First-principles data

According to HSE06, a defect pair of a Nb atom occupying a Zr lattice site and a N atom occupying an O lattice site in monoclinic zirconium dioxide has a complex binding energy for E_F at midgap (> 0 is attractive) of 0.60 eV, a complex binding energy for E_F at the CBM (> 0 is attractive) of -0.21 eV and a complex binding energy for neutral defects (> 0 is attractive) of 2.87 eV.